Simulation summary

r²SCAN on r²SCAN+rVV10 geometries gives the adsorbed product of the step EtSH → SEt* + H* (EtSH dissociates at a bond to H) on clean Ru(0001) surface (coverage 0.99 per nm²) (remark: the product may have lower forms) a work function with the adsorbate of 4.12 eV.